DFT results

Compound	Symmetry	Method	Excess of the least direct gap over the band gap by DD-r2SCANH [eV]
Ag3S2SbSe2	C2, #5	DD-r²SCANH with spin-orbit coupling	0.00
I2PdSe6	P-1, #2	DD-r²SCANH with spin-orbit coupling	0.00
bridgmanite (MgSiO3)	Pnma	DD-r²SCANH	0.07
Ba5Ta4O15	P-3m1	DD-r²SCANH with spin-orbit coupling	0.01
weinschenkite (YPO4·2H2O)	-	DD-r²SCANH with spin-orbit coupling	0.05
Al2SSe2	Imm2, #44	DD-r²SCANH with spin-orbit coupling	0.00
PdSe4S2I2	P-1	DD-r²SCANH with spin-orbit coupling	0.15
HfMgO3	R3c, #161	DD-r²SCANH with spin-orbit coupling	0.00
spinel In2O4Zn	Fd-3m, #227	DD-r²SCANH with spin-orbit coupling	0.02
ilmenite-type ZnSnO3	R-3	DD-r²SCANH with spin-orbit coupling	0.07
AlNOZn	Pmc21, #26	DD-r²SCANH with spin-orbit coupling	0.44
monoclinic As2Zn	-	DD-r²SCANH with spin-orbit coupling	0.00